compound; space group; case; method; remark; result
BCl(PH₃)⁻/BCl₂(PH₃) DEA channel (gas phase, Cl atom loss with anion rearrangement); -; -; B2GP-PLYP-D3(BJ)//ωB97X-D3(BJ); not checked against measurements; thermochemical threshold Eth(0 K) 1.24 eV
underdense amorphous InGaZnO₄ of density 5.24 g/cm³; -; "Ga atom (bonded to 4 O; to 5 O without the defect; 2.85 Å from the defect) at an O vacancy holding two H (charge +2; as one H on metal and a hydroxyl; the missing O was bonded to 2 In and 1 Ga; nearest metals Ga at 1.8 Å, In at 2.3 Å, In at 2.4 Å, Ga at 3.2 Å and In at 3.4 Å)"; r2SCAN; "such values missed their lab check; a learned potential made the glass"; "⁷¹Ga C_Q 27.3 MHz; asymmetry ηQ of the quadrupole coupling tensor 0.11"
diffusion of the pair of substitutional S and a vacancy on Al sites along the Σ5 (210)[001] symmetric tilt grain boundary in L12 Al3Sc; -; -; RPBE; not checked against measurements; E_segr vs the same defect in bulk Al₃Sc (<0 = bound) -2.06 eV
protolytic elimination of HCl from GeCl₄ + N₂H₄ to form GeCl₃NHNH₂ in the gas phase; -; -; r2SCAN-D4//ωB97X-D3(BJ); the same calculation in ωB97M-V missed its lab check on activation energies; enthalpy of the singlet transition state relative to the separated reactants at 298 K 33.7 kJ/mol
a-InGaZnO (In:Ga:Zn = 2:2:1); -; Ga atom (bonded to 4 O at 1.83 to 1.89 Å), non-defective cell, melt-quench realization 6; HSE06 on r2SCAN geometries; "such values missed their lab check; a learned potential made the glass"; ⁷¹Ga C_Q -12.2 MHz
OH-terminated α-cristobalite SiO₂(101) bearing 4.9 single Si–OH groups per square nanometer; -; "surface O atom (bonded to Si, and to Al of the adsorbate; 0.3 Å below the adsorbate-free surface's top heavy atom) beside the adsorbed product of the step O-AlMe(OiPr)* + O3 → O-Al(OiPr)(OOOMe)* (earlier: AlMe2(OiPr) monomer binds at O-H and loses Me as CH4), surface coverage 0.61 nm⁻²"; r2SCAN ΔSCF on r2SCAN+rVV10 geometries; "its lab check passed, but had no case like this; the product may have lower forms"; "O 1s BE (vs. E_vac of the adsorbate-free surface, one-point calibration to experiment) 537.15 eV; O 1s relative binding energy (substrate line set to zero) -0.83 eV; O 1s core-level shift excluding final-state screening, relative to the same line of the substrate -0.77 eV; final-state (screening) contribution to the O 1s binding energy shift from the substrate line -0.06 eV"
bare NiAl(110) surface; -; "surface Ni atom (bonded to 6 Al and 4 Ni, and to Si of the adsorbate; 0.2 Å below the adsorbate-free surface's top heavy atom) beside reacted SiI4 (split into Si (on Al and Ni) and 4 × I (on Al and Ni)), surface coverage 1.08 nm⁻²"; RPBE ΔSCF on r2SCAN+rVV10 geometries; "its lab check passed, but had no case like this; other products may be lower"; "Ni 2p3/2 core-level binding energy relative to EF (calibrated against one experimental peak) 853.04 eV; Ni 2p3/2 relative binding energy (substrate line set to zero) 0.17 eV"
the aqueous cleavage of the Si-C bond of Si(OH)3-CH3 (a cluster model of a low-k organosilicate) by water (helped by ethylenediamine); -; 3 further explicit waters, etchant at 1 mol/L, associative path; ωB97M-V/C-PCM//B3LYP-D4; this method missed its lab check; "complexation free energy at 25 °C (reactant complex minus separated reactants) 12.0 kJ/mol; Gibbs free energy difference ΔG at 25 °C of transition state 1 (Si-O formation accompanied by H transfer) with respect to the sum of the isolated reactants 56.9 kJ/mol; ΔG(INT) vs. separated reactants (adduct, 25 °C) 54.3 kJ/mol; ΔG of TS2 vs. separated reactants (Si–C cleavage + H transfer, 25 °C) 150.0 kJ/mol; relative free energy of the product complex (PC) at 25 °C, with the sum of the isolated reactants set to zero -81.7 kJ/mol"
amorphous Si3N4 with 4.3 NH2 and 4.3 NH per nm²; -; "reaction [C5H7O2]* + Ru(cymene)(chd) → [C5H7O2]Ru(cymene)* + chd (Ru(cymene)(chd) = (1,3-cyclohexadiene)(p-cymene)ruthenium) at a full inhibitor layer of acetylacetone (enol) (bound by Hacac + NH2* → C5H7O2* + NH3; 3.4 per nm²), less one molecule per cell,, 1.16 nm² cell, gas at 10 Pa"; transition-state theory on rev-vdW-DF2//r2SCAN+rVV10; "not checked against measurements; crowded by its periodic images; from a constrained structure, not a true saddle; its edge-sharing tetrahedra may be unusually reactive; one patch of a glass that a learned potential made; the products lie above the transition state; the slab has a lower form; with estimated vibrations"; "Arrhenius activation energy of the reaction from the adsorbed state at 250 °C 2.54 eV; log k (base 10, k in s⁻¹) for the surface reaction from the adsorbed state at 250 °C -10.2"
gas-phase reaction GaCl2(NEt2) → GaHCl2 + EtN=CHMe; -; -; transition-state theory on CCSD(T)//PBE0-D3(BJ); not checked against measurements; "log10 k_uni (s⁻¹) in the high-pressure limit at 200 °C -5.2; log10 k_uni (s⁻¹) in the high-pressure limit at 300 °C -2.0; log10 k_uni (s⁻¹) in the high-pressure limit at 400 °C 0.4"
the gas-phase ion-pair formation e⁻ + GeCl3(OtBu) → GeCl3⁻ + OtBu⁺ (rearranged) + e⁻; -; -; ωB97M-V//ωB97X-D3(BJ); not checked against measurements; thermochemical threshold Eth(0 K) 5.63 eV
sinoite (N₂OSi₂); -; Asᵢ defect; DD-RSH-CAM; "a lower state may be missing; the host's gap may be too wide; this method missed its lab check"; "trap level Et − Ev (+3/+2) 1.10 eV; trap depth Ec − Et (+3/+2) 7.01 eV; trap level Et − Ev (+2/+1) 2.62 eV; trap depth Ec − Et (+2/+1) 5.49 eV; trap level Et − Ev (+1/0) 4.42 eV; trap depth Ec − Et (+1/0) 3.69 eV"
H-covered GaN(000-1); -; "reaction SiH4(g) + H* → SiH3* + H2(g) (exchange with a surface group; the molecule's H atom bonds to the surface group's H atom, and the rest of the molecule stays on the surface) at a surface N atom, H on three top atoms in four, 1.05 nm² cell"; HSE06-D3(BJ)//r2SCAN+rVV10; not checked against measurements; "reactant adsorption energy (negative if bound) -0.61 eV; net reaction energy including product desorption, from separated reactants to separated products -0.34 eV; product-complex energy relative to the separated reactants (products adsorbed, not yet desorbed) -0.48 eV; ΔE_des of the gaseous product 0.13 eV"
the gas-phase reaction Zr(NEt2)(OMe)3 → Zr(NHEt)(OMe)3 + C2H4; -; -; PBE0-D3(BJ); not checked against measurements; "ΔH^‡(298 K), single step 268.2 kJ/mol; one-step activation entropy at 298 K and 1 bar 2 J/(mol K)"
AsGa; -; Au_Ga defect, defects of charge -2 at 1 × 10²⁰ cm⁻³, no scattering by free electrons or holes; r2SCAN + T-matrix and Boltzmann transport; this method missed its lab check on dopants that give free carriers; κL (300 K, defect mass perturbation only) 25.7 W/mK
Ru; P63/mmc; Ta on Ru's site at the I1 stacking fault on (0001); PBEsol on r2SCAN geometries; not checked against measurements; segregation energy at the site closest to the fault plane (negative = bound) -0.197 eV